Calculated properties

compound  symmetry  case  theory  remark  result
CTa  No. 225  free-standing 2.23 nm thick (100) film, 10 atomic layers, 300 K, current along [001]  RPBE on rescaled r2SCAN geometries  not checked against measurements  Sharvin conductance per unit width with E_F shifted by -0.2 eV 23.6 G₀/nm; Sharvin conductance per unit width with E_F shifted by -0.1 eV 24.6 G₀/nm; Sharvin conductance per unit width with E_F shifted by +0.1 eV 26.8 G₀/nm; Sharvin conductance per unit width with E_F shifted by +0.2 eV 31.0 G₀/nm
Mo3Si  Pm-3n  free-standing 0.18 nm thick (100) film, 1 atomic layer, both faces Mo/Si-terminated, 300 K, current along the more conductive in-plane <100> axis  PBEsol + non-self-consistent spin-orbit coupling on rescaled r2SCAN geometries  not checked against measurements; partly reconstructed from the ideal cut; functionals differ widely on its moments; very sensitive to the Fermi level  Sharvin conductance per unit width with E_F shifted by -0.2 eV 3.37 G₀/nm; Sharvin conductance per unit width with E_F shifted by -0.1 eV 1.98 G₀/nm; Sharvin conductance per unit width with E_F shifted by +0.1 eV 1.85 G₀/nm; Sharvin conductance per unit width with E_F shifted by +0.2 eV 3.55 G₀/nm
HfSi2  No. 63  free-standing 0.55 nm thick (001) film, 3 atomic layers, 300 K, current along [100]  PBEsol + non-self-consistent spin-orbit coupling on rescaled r2SCAN geometries  not checked against measurements  ballistic conductance divided by width (G_b/W) 5.33 G₀/nm; conductance per unit cross-section in the ballistic limit 0.762 ×10¹⁵ S/m²; ratio of ballistic conductance per cross-sectional area to that of the bulk 2.06; fraction of bulk conductivity at the same constant scattering time 1.75
Cu  Fm-3m  free-standing 3.1 nm thick (111) film, 15 atomic layers, with 9 O atoms/nm² adsorbed in an ordered layer on the top face, 300 K, current along [1-21]  RPBE on rescaled r2SCAN geometries  not checked against measurements; functionals differ widely on its moments  ballistic conductance divided by width (G_b/W) 36.7 G₀/nm; conductance per unit cross-section in the ballistic limit 0.893 ×10¹⁵ S/m²; ratio of ballistic conductance per cross-sectional area to that of the bulk 0.833; fraction of bulk conductivity at the same constant scattering time 0.651; ballistic conductance relative to the clean film along the same crystal direction 0.867
Si2Ti  No. 63  free-standing 2.25 nm thick (010) film, 16 atomic layers, both faces Si-terminated and cut 1.99 Å above the next Ti layer, 300 K, current along [100]  PBEsol on rescaled r2SCAN geometries  not checked against measurements  Sharvin conductance per unit width with E_F shifted by -0.2 eV 13.6 G₀/nm; Sharvin conductance per unit width with E_F shifted by -0.1 eV 13.0 G₀/nm; Sharvin conductance per unit width with E_F shifted by +0.1 eV 12.2 G₀/nm; Sharvin conductance per unit width with E_F shifted by +0.2 eV 11.4 G₀/nm
Al3Ir  No. 194  free-standing 1.93 nm thick (0001) film, 15 atomic layers, both faces Al-terminated and cut 1.32 Å above the next Al/Ir layer, 300 K, current along [11-20]  r²SCAN  not checked against measurements; magnetic here, unlike the bulk, perhaps spuriously  ballistic conductance divided by width (G_b/W) 7.68 G₀/nm; conductance per unit cross-section in the ballistic limit 0.308 ×10¹⁵ S/m²; ratio of ballistic conductance per cross-sectional area to that of the bulk 1.31; fraction of bulk conductivity at the same constant scattering time 1.54; majority-spin fraction of the ballistic conductance 63 %
Al3Sc  Pm-3m  free-standing 1.3 nm thick (110) film, 9 atomic layers, both faces Al-terminated, with 4.2 Cl atoms/nm² adsorbed in an ordered layer on the top face, 300 K, current along [1-10]  PBEsol on rescaled r2SCAN geometries  not checked against measurements  ballistic conductance divided by width (G_b/W) 8.14 G₀/nm; conductance per unit cross-section in the ballistic limit 0.486 ×10¹⁵ S/m²; ratio of ballistic conductance per cross-sectional area to that of the bulk 0.844; fraction of bulk conductivity at the same constant scattering time 0.500; ballistic conductance relative to the clean film along the same crystal direction 1.12
AsTa  No. 109  free-standing 1.17 nm thick (001) film, 8 atomic layers, unlike faces with the top one Ta-terminated, with 8.4 O atoms/nm² adsorbed in an ordered layer on the top face, 300 K, current along the less conductive in-plane <100> axis  RPBE on rescaled r2SCAN geometries  not checked against measurements  ballistic conductance divided by width (G_b/W) 4.48 G₀/nm; conductance per unit cross-section in the ballistic limit 0.294 ×10¹⁵ S/m²; ratio of ballistic conductance per cross-sectional area to that of the bulk 7.25; fraction of bulk conductivity at the same constant scattering time 7.02
Ru2Si  No. 62  free-standing 0.2 nm thick (010) film, 1 atomic layer, 300 K, current along [100]  r²SCAN  not checked against measurements; magnetic here, unlike the bulk, perhaps spuriously  ballistic conductance divided by width (G_b/W) 2.71 G₀/nm; conductance per unit cross-section in the ballistic limit 1.05 ×10¹⁵ S/m²; ratio of ballistic conductance per cross-sectional area to that of the bulk 2.09; fraction of bulk conductivity at the same constant scattering time 6.34; majority-spin fraction of the ballistic conductance 38 %
IrSi  Pnma  free-standing 1.25 nm thick (101) film, 18 atomic layers, both faces Ir-terminated and cut 0.21 Å above the next Si layer, 300 K, current along [10-1]  PBEsol on rescaled r2SCAN geometries  not checked against measurements; functionals differ widely on its moments  Sharvin conductance per unit width with E_F shifted by -0.2 eV 5.86 G₀/nm; Sharvin conductance per unit width with E_F shifted by -0.1 eV 4.94 G₀/nm; Sharvin conductance per unit width with E_F shifted by +0.1 eV 3.36 G₀/nm; Sharvin conductance per unit width with E_F shifted by +0.2 eV 3.42 G₀/nm
OsSi  No. 221  free-standing 1.25 nm thick (110) film, 6 atomic layers, 300 K, current along [1-10]  PBEsol on rescaled r2SCAN geometries  not checked against measurements  Sharvin conductance per unit width with E_F shifted by -0.2 eV 9.51 G₀/nm; Sharvin conductance per unit width with E_F shifted by -0.1 eV 8.39 G₀/nm; Sharvin conductance per unit width with E_F shifted by +0.1 eV 6.28 G₀/nm; Sharvin conductance per unit width with E_F shifted by +0.2 eV 5.22 G₀/nm
Al3Pt2  No. 164  free-standing 0.52 nm thick (0001) film, 5 atomic layers, both faces Al-terminated and cut 0.97 Å above the next Pt layer, 300 K, current along [1-100]  r²SCAN  not checked against measurements  Sharvin conductance per unit width with E_F shifted by -0.2 eV 4.16 G₀/nm; Sharvin conductance per unit width with E_F shifted by -0.1 eV 4.94 G₀/nm; Sharvin conductance per unit width with E_F shifted by +0.1 eV 3.30 G₀/nm; Sharvin conductance per unit width with E_F shifted by +0.2 eV 2.65 G₀/nm